Task: estimate the r2SCAN on r2SCAN+rVV10 geometries result for an isolated slab with 5 metal-atom layers built from bulk P21/c HfO2 in the (111) orientation (with 6 H2O taken up on each face per 49 Å² cell) (remark: the same calculation in r2SCAN+rVV10 missed its lab check).
Answer: surface energy (mean of both faces, relative to the crystal and free H2O at 0 K) -0.63 J/m² and integral adsorption energy per H2O, starting from the uncovered film (negative for exothermic uptake) -1.071 eV